Formula  Space group  Case  Theory  Remark  Result
amorphous Al2O3 with 7.2 OH per nm²  -  reaction O-H* + ZnEt2 → O-ZnEt* + C2H6 (ZnEt2 = diethylzinc), 1.11 nm² cell, gas at 10 Pa  transition-state theory on r2SCAN+rVV10  this method missed its lab check on sticking probabilities; one patch of a glass that a learned potential made; the slab has a lower form  Arrhenius parameter E_a for the rate constant from the adsorbed state at 250 °C 0.32 eV; log10 of the frequency factor for reaction of the adsorbed molecule in s⁻¹ at 250 °C 12.0; log10 of the rate constant from the adsorbed state in s⁻¹ at 250 °C 8.9; log10(k_rev/s⁻¹) at 250 °C -3.2; log10 of the reaction probability per surface collision at 250 °C 0.0
boron carbide  Cm, no. 8  molybdenum interstitial defect (Moᵢ)  r2SCAN with HSE06 band edges  a lower state may be missing; a charge may not be stable  zero-phonon line for electron capture in charge state +1 2.24 eV; d_FC (electron capture, initial charge state +1) 0.15 eV; avg. phonon energy (e⁻ capture at q = +1) 86 meV; lower bound on the Huang–Rhys factor S for electron capture in charge state +1 1.8; classical barrier for nonradiative electron capture in the +1 charge state 7.25 eV; spectral width of the emission at T = 300 K (e⁻ capture, initial q = +1) 0.28 eV
polar orthorhombic (Pca21) HfO₂ with Gd on 12.5% of the cation sites and Nb on 12.5% of the cation sites  -  zero stress, single Hf₂₄Gd₄Nb₄O₆₄ SQS cell, homogeneous polarization switching with polar and spacer layers interchanged  r2SCAN meta-GGA  not checked against measurements  ΔE_sw (switching barrier) 38.0 meV per formula unit; total energy change on polarization reversal with the dopant configuration frozen -9.0 meV per formula unit; P_sp (half the switching charge along c) 49.6 μC cm⁻²
gaseous MoO2Cl(OiPr)⁻  -  doublet, anion of: chloro(isopropoxo)dioxomolybdenum  ωB97X-D3(BJ)  -  charge on the Mo atom from Hirshfeld population analysis (HPA) 0.71 e; Hirshfeld charge on each terminal O atom bonded to the central Mo -0.48 e; charge on the Cl atom from Hirshfeld population analysis (HPA) -0.39 e; Hirshfeld charge on the isopropoxide ligand -0.36 e; Hirshfeld spin population ρ_spin(Mo) 0.78; Hirshfeld spin population per terminal O on the central Mo 0.03
single gas-phase pair of neutral Cu and Y atoms  -  spin-polarized (unrestricted), lowest state found  scalar-relativistic r2SCAN  spin-contaminated, so the true ground state's may differ  net number of unpaired spins at a separation of 2.2 Å 0.00
Mn_4 on monolayer h-BN  -  without surface reaction  DFT (PBEsol)  the same calculation in r2SCAN+rVV10 missed its lab check; the flat form may be barely stable, or a saddle; its magnetic state differs between methods  energy of the heaped or upright form less the flat-lying form 0.48 eV
bare Cu(111) surface  -  H2O adsorbed on a full inhibitor layer of trichloro(propyl)silane (bound by Si(nPr)Cl3 → SiC3H7Cl2* + Cl*; 2.0 per nm²), lateral cell area: 1.48 nm²  RPBE//r2SCAN+rVV10  r2SCAN+rVV10 missed its lab check on layers' densities and losses; includes a rearrangement of the surface  molecular ΔE_ads (negative for binding) 0.06 eV
CHNH adsorbed on Si-terminated NiSi2(111)  -  -  rev-vdW-DF2  -  Bader net charge Q_ads -1.36 e; work function change upon adsorption at one adsorbate per 1.15 nm² -0.37 eV; largest harmonic frequency of the adsorbed species 3411 cm-1
180° domain wall on (010) in polar orthorhombic (Pca21) ZrO₂  -  with the tetragonal pattern reversed and the polar layers shifted by half a cell, at -3% biaxial strain across the polar axis  HSE06 on r2SCAN+rVV10 geometries  not checked against measurements  calculated E_g (of a single domain, on the supercell's k-mesh) 5.44 eV; calculated E_g (with the walls, on the supercell's k-mesh) 4.94 eV; ΔE_VBM relative to a single domain 0.49 eV; E_c − E_c(single domain) -0.01 eV
Σ19 CSL symmetric tilt boundary on (116) with misorientation axis [1-10] in body-centred cubic Fe  -  -  RPBE  not checked against measurements  work of separation 3.13 J/m²
4H-silicon carbide  P6₃mc, no. 186  complex of phosphorus replacing silicon and a missing carbon atom (P_Si–V_C), 4H polytype, charge +2, spin 1/2, on the quasi-cubic site of C and the quasi-cubic site of Si, about C3v symmetry  DD-PBE0 on HSE06 geometries  -  net spin magnetization summed over all C sites 0.30 electrons; net spin magnetization summed over all P sites 0.34 electrons; net spin magnetization summed over all Si sites 0.35 electrons
one Ga atom on free-standing pristine monolayer 1T-ZrS2  -  where it lands  r2SCAN+rVV10  the spin state depends on the k-mesh  μ_Ga (Hirshfeld) 0.00 μB; total magnetic moment 1 μB
gas-phase dissociation HfCl3(OPh) → HfCl2(OPh) + Cl  -  -  r2SCAN-D4//ωB97X-D3(BJ)  not checked against measurements  0 K bond dissociation energy 5.28 eV
tBuCOOH adsorbed on bare Ru(0001)  -  coverage 0.99 per nm², intact  r2SCAN+rVV10  this method missed its lab check  adsorption energy E_ads (negative = exothermic) -1.27 eV
the gas-phase dissociative electron attachment e⁻ + EtSH → CH2CH2SH + H⁻  -  parent molecule: ethanethiol  ωB97M-V//ωB97X-D3(BJ)  not checked against measurements  thermochemical threshold at 0 K 3.50 eV
cubic SiC (3C, F-43m) with 3.12% of the carbon atoms replaced by arsenic (1.5×10²¹ cm⁻³)  -  periodic neutral impurities, r2SCAN lattice of the undoped host, spin-orbit coupling neglected  r2SCAN meta-GGA  not checked against measurements  Fermi level relative to the conduction band minimum of the undoped host at the same electron concentration with a jellium background 0.644 eV
B₂H₆ adsorbed on a bare TiSi₂ (C54) (001) slab  -  coverage 0.64 per nm², reacted: 1 of its B on 1 Ti, 1 of its B on 1 Si and 1 Ti, 3 of its H on 1 Ti, rearranged, and in the adsorbate 1 B-H bond opened  r2SCAN+rVV10  not checked against measurements; the thin slab distorts; the surface is metastable, as it has a lower form; other products may be lower  reactive adsorption energy from the gas (negative if exothermic) -1.41 eV
a-GaZnO (Ga:Zn = 1:5)  -  O atom (bonded to 1 Ga and 3 Zn; to 1 Ga and 2 Zn without the defect; 3.54 Å from the defect) at interstitial H (charge -1; as a hydroxyl; nearest metals Ga at 2.4 Å, Zn at 2.5 Å, Zn at 2.5 Å, Zn at 2.6 Å and Zn at 3.0 Å)  HSE06 on r2SCAN geometries  such values missed their lab check; a learned potential made the glass; it may ionize in a larger cell; metals trap two of the electrons, and in HSE06 such forms are almost never as stable as charge +1; includes a lasting rearrangement of the glass  NQCC C_Q for ¹⁷O 1.82 MHz
the gas-phase dissociative ionization e⁻ + SiCl3 → SiCl2 + Cl⁺ + 2 e⁻  -  -  ωB97M-V//ωB97X-D3(BJ)  not checked against measurements  thermochemical threshold at 0 K 15.69 eV
the second transition state in the aqueous cleavage of the Ge-Ge bond of Ge(GeH3)(OH)2-GeH3 (a cluster model of germanium) by OH⁻  -  3 further explicit waters, etchant at 1 mol/L, associative path; at this point: Ge-Ge breaks  ωB97M-V/SMD//B3LYP-D4  -  Ge-Ge WBO (bond to leaving group) 0.29; IAO atomic charge at the Ge centre 1.24 e; IAO partial charge of the leaving germanium atom -0.31 e
germanium  -  complex of a silicon substitutional and a hydrogen interstitial defect (Si_Ge–Hᵢ), exp. lattice, q = +1, C3v  RPBE  -  d(H–Si) at the defect (64-atom host supercell, 1 k-point) 1.566 Å
surface reaction CH₃N(C)CH₂C(CH₂)O_ads → CH₃N(C)CH₂C(CH)O_ads + H_ads on single-crystal Ni(111)  -  -  rev-vdW-DF2  this method missed its lab check  activation energy from the adsorbed reactant 0.62 eV
BH3 adsorbed on bare NiAl(110)  -  coverage 1.08 per nm², intact  RPBE  the same calculation in r2SCAN+rVV10 missed its lab check; counts from the monomer, though the vapour can be largely dimers  adsorption energy E_ads (negative = exothermic) -1.24 eV
Co(CH₂CHCH₂)(CO)/CoAl(110) with mixed Al/Co termination  -  -  RPBE//rev-vdW-DF2  the same calculation in rev-vdW-DF2 missed its lab check  formation energy relative to Co(s), CH₄(g), H₂O(g) and H₂(g) 5.42 eV
MoOI₃* dissociation to MoOI₂* + I* on Si/Mo(110) with 14.3 Si atoms/nm²  -  simulation cell of 1.12 nm² in the surface plane  harmonic transition-state theory on rev-vdW-DF2  this method missed its lab check on clean surfaces' barriers; the surface itself rearranges  log10 k_b (s⁻¹ per site, unit coverages) at 300 °C 7.4
gaseous TaCl(NMe2)  -  name: chloro(dimethylamido)tantalum  ωB97M-V//ωB97X-D3(BJ)  a ground state's spin is unsure  Ta 6s character of the excess-electron orbital in the relaxed anion 62 %; Ta 5d character of the excess-electron orbital in the relaxed anion 29 %; share of the attached electron's orbital in the relaxed anion not accounted for by the isolated atoms' occupied shells 7 %; rms radius of the anion orbital holding the extra electron after geometry relaxation 2.3 Å
the reaction SiI2CH3* → SiICH3* + I* on Si-terminated NbSi2(10-12)  -  -  RPBE//rev-vdW-DF2  -  activation energy from the adsorbed reactant 0.14 eV
gas-phase reaction Mo(CO)5(NCMe) → Mo(CO)5 + MeCN  -  NCMe: acetonitrile  a collision-limit estimate on CCSD(T)//PBE0-D3(BJ)  not checked against measurements  log10 of an upper bound on the high-pressure rate constant in s⁻¹ at 200 °C 4.2; log10 of an upper bound on the high-pressure rate constant in s⁻¹ at 300 °C 6.7; log10 of an upper bound on the high-pressure rate constant in s⁻¹ at 400 °C 8.4
reaction SiClCH₃* → SiCH₃* + Cl* on Ru/Si-terminated CsCl-type RuSi(110)  -  -  harmonic transition-state theory on rev-vdW-DF2  this method missed its lab check on barriers  log10 of the forward rate constant in s⁻¹ at 200 °C 7.6; log10 of the forward rate constant in s⁻¹ at 300 °C 8.5; log10 of the forward rate constant in s⁻¹ at 400 °C 9.1; log10 k_b (s⁻¹ per site, unit coverages) at 300 °C 11.6
Pt(111) with 3.7 F per nm² on its terrace  -  etch step *PtF2 + *F → PtF3(g) (the Pt is an adatom, and takes F from the terrace), 1.07 nm² cell  r2SCAN+rVV10  its electronic state is in doubt; the open-shell product is less sure  ZPVE correction to the reaction energy to the isolated products -0.03 eV
amorphous In-Ga-Zn oxide (In:Ga:Zn = 1:3:2)  -  Zn atom (with a share of the trapped electrons; neighbours O at 1.88, 2.01 and 2.14 Å; nearest metal Ga at 2.44 Å; 1.4 Å from the defect) at an O vacancy (charge 0; the missing O was bonded to 1 Ga and 3 Zn; nearest metals Zn at 1.4 Å, Ga at 1.6 Å, Zn at 2.0 Å, Zn at 2.0 Å and Ga at 3.1 Å)  r2SCAN meta-GGA  such values missed their lab check; a learned potential made the glass  C_Q(⁶⁷Zn) 25.0 MHz; asymmetry parameter η of the electric field gradient tensor 0.77
Si₂₂C₂₂O₃₃H₆₆ supercell representing low-k OSG (SiCOH) with one terminal methyl per Si  -  one CH4 molecule  r2SCAN+rVV10  not checked against measurements; the glass is a bond-switching model  solution energy at the most stable site (relative to the free gas, negative if bound, median of 5 cells) -0.24 eV; ZPE-corrected solution energy at the most stable site (relative to the free gas, negative if bound, median of 5 cells) -0.20 eV